Calculated properties

thermal ALD of Cu on Cu(111) from [Cu(N,N'-diisopropylacetamidinate)]2, then H2O2, doses: 10 Pa for 2 s then 100 Pa for 10 s, with 5 s purges, iPr-amd: N,N'-diisopropylacetamidinate
functional: a mean-field microkinetic model on rev-vdW-DF2 (worse than guessing on published processes)
remark: this model missed its lab check; the precursor already loosens a ligand as it lands; the model has no sink for the precursor's carbon, so any that stays limits growth; saturation is unsure, as dense layers rebuild the surface; no growth of Cu, with solid C favoured; that may be false, as this functional puts deposition too far uphill
net Cu GPC at 100 °C: 0.00 atoms/nm²
net Cu GPC at 200 °C: 0.00 atoms/nm²